Computed values

* amorphous InGaZnO4 with a surface OH density of 6.9 nm⁻², band of the rock of CH3 bonded to C (mixed with the C-C stretch of CH3 bonded to C; the highest in wavenumber of 3 such; one mode per cell) at the reacting site before the step O-SiH2(NHtBu)* + H2O → O-SiH2(OH)* + tBuNH2 (earlier: SiH2(NHtBu)2 binds at O-H and loses NHtBu as tBuNH2), simulation cell of 1.2 nm²: r2SCAN+rVV10 (remark: not checked against measurements; one small patch, and a learned potential made the glass) infrared intensity (per cell, field normal to the surface) 0.2 km/mol
* zinc-blende CdTe (No. 216), Ti atom occupying a Cd lattice site, spin-polarized, total moment 1 μB at charge state +1 and 2 μB at charge state 0: HISS (remark: this method missed its lab check) transition level above valence band (+1/0) 0.58 eV, transition level below conduction band (+1/0) 1.27 eV
* gaseous Cu(acac)(C2Me2), name: (acetylacetonato)(2-butyne)copper: r2SCAN-D4//ωB97X-D3(BJ) (remark: not checked against measurements; the double hybrid and the other functionals disagree) adiabatic ionization energy 7.03 eV
* Rh(acac)(CO)2* = Rh(CO)2* + acac* on Rh(211) (H precoverage 11.2 nm⁻²), 1.78 nm² cell, acac: acetylacetonate: r2SCAN+rVV10//rev-vdW-DF2 (remark: the same calculation in rev-vdW-DF2 missed its lab check on clean surfaces' barriers; the slab's lower magnetic state isn't used) activation barrier from the adsorbed reactant 0.36 eV, energy of the transition state relative to the gas-phase reactant -3.39 eV, energy of the transition state less that on the clean surface, both relative to the gas 1.04 eV
* a-In–Ga–Zn–O with cation ratio In:Ga:Zn = 5:1:3, O atom (neighbours Ga at 1.80 Å (which has 4 O), In at 2.18 Å (6 O), In at 2.19 Å (6 O)), non-defective cell, melt-quench realization 6, spectrum broadened by 1 eV, photon energies calibrated using the experimental ZnO peak: r2SCAN with half a core hole (remark: such values missed their lab check; a learned potential made the glass) onset of the O K-edge absorption (where the cross-section reaches 0.25 Mb) 531.79 eV, centroid of the O K-edge absorption (over 528 to 548 eV) 538.29 eV, peak energy of the O K-edge absorption (1st of 2 peaks) 534.5 eV, peak energy of the O K-edge absorption (2nd of 2 peaks) 537.7 eV
* Si–Si scission by aqueous HF/H3O⁺ in SiF3-SiH3 (Si cluster model), reactants plus 3 explicit H2O, preformed etchant complex conc. 1 M, associative mechanism: ωB97M-V/SMD//B3LYP-D4 (remark: this method missed its lab check) electronic energy of the reactant complex relative to the separated reactants -27.5 kJ/mol, electronic energy of the first transition state relative to the separated reactants (Si-F forms and H transfer) -27.1 kJ/mol, electronic energy of the intermediate relative to the separated reactants (adduct) -42.9 kJ/mol, electronic energy of the second transition state relative to the separated reactants (Si-Si breaks and H transfer) 69.2 kJ/mol, electronic energy of the product complex relative to the separated reactants -145.5 kJ/mol
* Ru1 Ti1 (No. 221), vacancy-mediated Be diffusion, substitutional on the Ti site, paired with a Ti vacancy, chemical potentials limited by the elemental phases or spontaneous vacancy formation, competing compounds neglected: RPBE on r2SCAN geometries (remark: the same calculation in r2SCAN missed its lab check; may not be converged with the cell's size; an upper bound; diffusion in real samples may be far faster) activation energy of diffusion with equilibrium vacancies (Ru-rich) 4.73 eV, activation energy of diffusion with equilibrium vacancies (Ti-rich) 6.22 eV
* surface reaction cyclo[CH2CH2CH2CH2CH2CH2](ads) → cyclo[CH2CH2CH2CH2CH2CH](ads) + H(ads) on Ti5Si3(0001) with mixed Si/Ti termination: harmonic transition-state theory on optB88-vdW//rev-vdW-DF2 (remark: the same calculation in rev-vdW-DF2 missed its lab check on barriers; the program warned about an electronic state) log10 of the forward rate constant in s⁻¹ (200 °C) 6.8, log10 of the forward rate constant in s⁻¹ (300 °C) 7.7, log10 of the forward rate constant in s⁻¹ (400 °C) 8.4, log10 of the backward rate constant in s⁻¹ (300 °C, per site at unit coverages) -5.2, log10 of the reaction probability per collision from the gas (300 °C) -1.1
* rutile GeO2, W atom occupying a Ge lattice site, 1×10²⁰ defects per cm³ in the +1 charge state, 1 unpaired spin each, without phonon-carrier scattering, isotropic average: HSE06 (partly with r2SCAN force constants) + T-matrix and Boltzmann transport (remark: the same calculation in r2SCAN missed its lab check on dopants that give free carriers; the defect's scattering is probably a little low; leaves out scattering by the defect's spin or reorientation) reduction of the lattice thermal conductivity at 300 K 23 %, added thermal resistivity at 300 K 5.9 m K/kW
* clean Co(0001), ordered monolayer of the phosphonic acid C6H6F9O3P (R-PO(OH)2 → RPO3H* + ½ H2, R = 1H,1H,2H,2H-perfluorohexyl), coverage 3.17 molecules nm⁻², 1 per surface cell: r2SCAN+rVV10 on rev-vdW-DF2 geometries (remark: not checked against measurements; uncertain by about 0.2 μB) change in the ferromagnetic slab's spin moment on coating 0.6 μB per molecule
* hydroxyl-covered wurtzite-type ZnO(0001) bearing 5.6 bridge-bonded OH groups per square nanometer, C atom (in C4H10Ga; bonded to 2 H, C and Ga; one of 2 alike) of reacted GaEt3 (split into C4H10Ga (on O) and C2H5 (on Zn)), adsorbate coverage of 0.92 per nm²: HSE06 ΔSCF on r2SCAN+rVV10 geometries (remark: its lab check passed, but had no case like this; the slab has an unscreened polarization field; the slab's own field lowers the top's lines by roughly 0.2 eV against the substrate's; other products may be lower) core-level C 1s binding energy (from the vacuum level of the adsorbate-free surface, calibrated to one measured line) 286.77 eV
* the aqueous cleavage of the Si-Si bond of SiF3-SiH3 (a cluster model of silicon) by NH2O⁻, 3 further explicit waters, etchant at 1 mol/L, associative path: DLPNO-CCSD(T)/CBS//B3LYP-D4 plus ωB97M-V/SMD solvation (remark: this method missed its lab check) Gibbs energy of the fourth transition state relative to the separated reactants (Si-O forms, 25 °C) -34.3 kJ/mol, Gibbs energy of the fourth intermediate relative to the separated reactants (adduct, 25 °C) -49.4 kJ/mol, Gibbs energy of the fifth transition state relative to the separated reactants (Si-Si breaks, 25 °C) -23.3 kJ/mol, Gibbs energy of the fifth intermediate relative to the separated reactants (with the bond broken and a new group on the center, 25 °C) -53.8 kJ/mol, Gibbs energy of the sixth transition state relative to the separated reactants (H transfer, 25 °C) -49.9 kJ/mol, Gibbs energy of the product complex relative to the separated reactants (25 °C) -173.6 kJ/mol
* the gas-phase dissociative electron attachment e⁻ + CoH(cod) → Co(cod) + H⁻, cod: 1,5-cyclooctadiene: ωB97M-V//ωB97X-D3(BJ) (remark: not checked against measurements; a ground state's spin is unsure; spin-contaminated) thermochemical threshold energy at 0 K 2.05 eV
* clean Ir(111), Co atom (bonded to N and 3 C) of intact adsorbed Co(CO)3(NO), adsorbate coverage of 0.98 per nm²: PBEsol ΔSCF on r2SCAN+rVV10 geometries (remark: its lab check passed, but had no case like this; its calibration, in a metal, may not carry over; at best metastable, as a reacted form is lower; less sure for a transition metal in a compound) core-level Co 2p3/2 binding energy (from the Fermi level, calibrated to one measured line) 779.13 eV
* outward migration of oxygen at the Ni/Si-terminated (010) surface of NiSi, in the b < a < c setting, the most weakly bound of 3 O adatoms per cell (5.2 nm⁻²), from its most stable site up to 2.15 Å beneath the surface to its most stable site on the surface, the others remaining adsorbed: rev-vdW-DF2 + harmonic transition-state theory (remark: not checked against measurements; a whole plane shifted sideways, so it may depend on the slab's size; metastable, as a structure with a displaced host atom lies lower; a lower route may have been missed) log10 of the rate constant in s⁻¹ (200 °C) 9.4, log10 of the rate constant in s⁻¹ (300 °C) 10.1, log10 of the rate constant in s⁻¹ (400 °C) 10.5
* Al1 Co1 (No. 221), phosphorus trapped by the aluminum vacancy, P adjacent to 8 Co and 6 Al, including the cost of creating the vacancy, PH3 as P source with H2 as by-product, elemental reservoir for the removed Al: RPBE on rescaled r2SCAN geometries (remark: not checked against measurements; run without spin, though r2SCAN would give the crystal moments) solution energy (without zero-point energy) 1.06 eV, solution energy (with zero-point energy from r2SCAN) 0.88 eV